PET-OMat-S (machine-learned potential) gives Hf2Zr2TiN5 in Immm a bulk modulus B of 242 GPa. CHGNet 0.3.0 (machine-learned potential) predicts that MgCrO3 in Pm-3m has a bulk modulus B of 147 GPa. PET-MAD-S 1.6+D3(BJ) (machine-learned potential) gives CdTaVO6 in P-1 (ordered P-1 structure with 67% unlike-atom pairs) a bulk modulus B of 114 GPa. MACE-MPA-0+D3(BJ) (machine-learned potential) gives Al2NP in R3m a bulk modulus B of 115 GPa.